Calculated properties

Calculations on InAgAu3 (P3m1, No. 156) with r²SCAN yield an average DOS within approximately ±0.2 eV of the Fermi level of 0.316 states/eV per atom.
Calculations on Al substituting for Si (5-fold site) in LaIrSi3 (I4mm) (1 in 15) with PET-OMat-S (machine-learned potential) yield a substitution energy of 0.30 eV.
Calculations on the (110) surface of RuCoSi2 (P4/mmm) (8.1 Å film) with GGA-PBEsol yield a nearest-neighbor distance averaged over all atoms of 2.356 Å, a slab thickness between the outermost nuclei of 6.177 Å and a shortest interatomic distance d_min of 2.251 Å.
Calculations on Zr3HfO8 (P-42m, No. 111) with GGA-PBE yield an enthalpy of formation of -3.45 eV per atom.